Formula	Symmetry	Case	Method	Remark	Result
Li2TiO3	Immm	+3.38% shear strain between [001] and [100]	rigid-ion Morse (force field)	-	strain energy per atom 1.243 meV per atom; shear stress σs 1.313 GPa
hexagonal cadmium sulfide	-	under biaxial strain of +1.5% in the (0001) plane	PET-OMat-S (machine-learned potential)	-	strain energy per atom 3.161 meV per atom; mean in-plane stress σ∥ (positive = tensile) 1.281 GPa
NbS2Se6W3	Cm	under biaxial strain of +1.6% in the (001) plane, other dimensions fixed	PBE+D3(BJ)	-	strain energy per atom 4.273 meV per atom; mean in-plane stress σ∥ (positive = tensile) 2.091 GPa
Li2CuSb	F-43m	+2% biaxial strain in the (001) plane	WC	-	strain energy per atom 2.938 meV per atom; mean in-plane stress σ∥ (positive = tensile) 1.440 GPa
Fe2Ni3Pt3	P4mm	-2% uniaxial deformation along [001]	EAM (force field)	-	strain energy per atom 0.549 meV per atom; σ_uniaxial (tensile > 0) -0.652 GPa
W3MoSe8	Imm2	+2% biaxial strain in the (010) plane, other dimensions held	PBE+D3(BJ)	-	strain energy per atom 10.84 meV per atom; mean in-plane stress σ∥ (positive = tensile) 4.315 GPa
ordered Mg0.25Zn0.75O	P3m1	under biaxial strain of -0.5% in the (11-20) plane	MACE-MPA-0 (machine-learned potential)	-	strain energy per atom 0.339 meV per atom; mean in-plane stress σ∥ (positive = tensile) -0.872 GPa
Cd3MgTe6Zn2	P3m1	under biaxial strain of +1% in the (0001) plane	SevenNet-l3i5+D3(BJ) (machine-learned potential)	-	strain energy per atom 1.404 meV per atom; mean in-plane stress σ∥ (positive = tensile) 0.685 GPa
cobalt aluminide (CoAl)	P213	under biaxial strain of +3.6% in the (111) plane	PET-OMat-S (machine-learned potential)	-	strain energy per atom 22.24 meV per atom; mean in-plane stress σ∥ (positive = tensile) 7.829 GPa
ordered In0.5Al0.5Sb	P3m1	+1.5% strain along the [11-20] axis, no transverse cell relaxation	PET-MAD-S 1.6 (machine-learned potential)	-	strain energy per atom 1.781 meV per atom; σ_uniaxial (tensile > 0) 1.189 GPa
GeO5SrTi	P21/c	under biaxial strain of +2.4% in the (001) plane	rigid-ion Morse (force field)	doubtful	strain energy per atom 9.243 meV per atom; mean in-plane stress σ∥ (positive = tensile) 4.567 GPa
CdMoO6Te	P-421m	under biaxial strain of +1% in the (001) plane	PET-MAD-S 1.6+D3(BJ) (machine-learned potential)	-	strain energy per atom 1.573 meV per atom; mean in-plane stress σ∥ (positive = tensile) 1.791 GPa
CdI2-type hafnium diselenide	-	under biaxial strain of +1% in the (0001) plane	PET-OMat-S+D3(BJ) (machine-learned potential)	-	strain energy per atom 2.238 meV per atom; mean in-plane stress σ∥ (positive = tensile) 1.420 GPa
CdS2Se2Zn3	P3m1	+2.4% uniaxial deformation along [1-100]	DFT (PBE)	-	strain energy per atom 2.575 meV per atom; σ_uniaxial (tensile > 0) 1.579 GPa
N2NbZr	P-6m2	+2.4% uniaxial deformation along [11-20]	PET-OMat-S (machine-learned potential)	-	strain energy per atom 7.976 meV per atom; σ_uniaxial (tensile > 0) 9.447 GPa
GeP4Si2	P21/m	under biaxial strain of -1.2% in the (100) plane	DFT (PBEsol)	-	strain energy per atom 2.185 meV per atom; mean in-plane stress σ∥ (positive = tensile) -1.165 GPa
BaClP	Cc	under biaxial strain of -2% in the (001) plane	DFT (PBEsol)	-	strain energy per atom 4.020 meV per atom; mean in-plane stress σ∥ (positive = tensile) -1.075 GPa
CdN2RbY	P222	under biaxial strain of -2.4% in the (100) plane	DFT (PBEsol)	-	strain energy per atom 8.739 meV per atom; mean in-plane stress σ∥ (positive = tensile) -2.453 GPa
Co3Fe4Pt	Cmmm	+2% strain along the [010] axis, no transverse cell relaxation	MACE-MPA-0 (machine-learned potential)	-	strain energy per atom 3.939 meV per atom; σ_uniaxial (tensile > 0) 4.988 GPa
CuPt-ordered InAs0.5Sb0.5	-	under biaxial strain of -1.6% in the (11-20) plane	PET-OMat-S (machine-learned potential)	-	strain energy per atom 4.429 meV per atom; mean in-plane stress σ∥ (positive = tensile) -1.350 GPa
zinc blende ZnS	-	under biaxial strain of -0.5% in the (111) plane	DFT-LDA	-	strain energy per atom 0.469 meV per atom; mean in-plane stress σ∥ (positive = tensile) -0.803 GPa
Co3Fe4Ni	Im-3m	-4.5% strain along the [001] axis, no transverse cell relaxation	MACE-MPA-0 (machine-learned potential)	-	strain energy per atom 20.30 meV per atom; σ_uniaxial (tensile > 0) -12.82 GPa
GeNiPt3Si3	Pm	sheared by +2.25% between the [001] and [010] axes	MACE-MPA-0 (machine-learned potential)	-	strain energy per atom 1.476 meV per atom; shear stress σs 1.404 GPa
GaIn5N6	Cm	-1.6% uniaxial deformation along [001]	MACE-MPA-0 (machine-learned potential)	-	strain energy per atom 1.686 meV per atom; σ_uniaxial (tensile > 0) -2.173 GPa